DFT results

At the r²SCAN+rVV10//rev-vdW-DF2 level, CH3OH* → CH3O* + H* on Mo(110) precovered with 1.8 CH2CHCHCH2/nm² (1.12 nm² cell) (remark: the same calculation in rev-vdW-DF2 missed its lab check on clean surfaces' barriers; the layer has a lower arrangement that the search missed; any barrier to entering the layer is left out) shows a transition-state energy relative to the gas-phase reactant of -0.79 eV.
At the rev-vdW-DF2 level, Ru(C2H5)Cp(CO)2* → Ru(CH3CH)Cp(CO)2* + H* on Ru(10-15) with 4.1 co-adsorbed C2H5 per nm² (1.69 nm² cell) (remark: this method missed its lab check on clean surfaces' barriers; any barrier to entering the layer is left out) shows a transition-state energy relative to the gas-phase reactant of -1.97 eV.